crystal; system; theory; remark; mean energy of the second-lowest Zr d level in the conduction band above the valence band edge [eV]; second-lowest Zr d resonant band minimum in the conduction band relative to the VBM [eV]; E_top(second-lowest Zr d level, in CB) − E_VBM [eV]; occupancy of the next-lowest Zr d level in the conduction band [%]; Zr weight of the second-lowest Zr d level in the CB [%]
Zn2SnO4 (P4122) with Zr at 1.5×10²¹ cm⁻³ on 6.25% of Zn sites; neutral dopant in a periodic supercell, site coordinated by 6 O, undoped r2SCAN lattice parameters, site symmetry 2, without SOC; LAK on r2SCAN geometries; "not checked against measurements; another form is close in energy, and other methods may prefer it"; 4.85; 4.50; 5.25; 0.0; 59